Computed values

Formula  Symmetry  Case  Theory  Remark  Result
Y2PdGa2  C2/m  -  SOGGA11  -  average DOS within approximately ±0.4 eV of the Fermi level 0.669 states/eV per atom
Rb4CdZnSn2  C2/m  silver-on-zinc substitution (AgZn), 1 in 4  DFT (PBEsol)  doubtful: the moment doesn't fit the electron count, so bands are partly filled on this k-mesh  net spin magnetic moment per cell 0.750 μB; largest on-site spin moment 0.108 μB
ScNiZnAl  Imm2  -  vdW-DF2  -  atomic volume 15.8 Å^3/atom
Ti6NO  P-31c  -  DFT (PBEsol)  -  bulk modulus K 163 GPa
HoTlSe2  R-3m  -  DFT (PBEsol)  -  average DOS within approximately ±0.2 eV of the Fermi level 1.659 states/eV per atom; average band velocity magnitude at EF 0.394 10⁵ m/s; spin polarization near the Fermi level -95.04 %; largest on-site spin moment 3.746 μB
SnClBr  Pnma  neutral chlorine self-interstitial (Cl_i), 24-atom cell  TASK  -  calculated HOMO-LUMO gap 0.000 eV
LaRhAgGa2  P4/nmm  -  r2SCAN+D3(BJ)-ATM+SOC  doubtful: it includes the strain energy of another functional's geometry  E_form -0.64 eV atom⁻¹
Na2AuCoO4  Amm2  -  DFT (PBEsol)  not the ground state  elastic-constant Debye temperature TD 251.6 K